Computed values

PtV2S6 in C2/m, +2% uniaxial strain along [010], other dimensions held; r2SCAN+D3(BJ); mean distance to the nearest neighbour: 2.346 Å; shortest distance from V to its first shell of neighbours: 2.369 Å; longest distance from V to its first shell of neighbours: 2.477 Å
CdZnTe2 in P-4m2, +2% uniaxial strain along [110]; PET-OMAD-S (machine-learned potential); volume: 31.2 Å³/atom
Mn6FeInO2 in #225; BLYP; density of states within about 0.2 eV of the Fermi level: 0.573 states/eV per atom; spin polarisation near the Fermi level: 4.89 %; largest spin moment on one atom: 3.249 μB
Cd2ScPd3 in #123, fixed Mg2ScPd3 cell; M06-SX; calculated band gap: 0.00 eV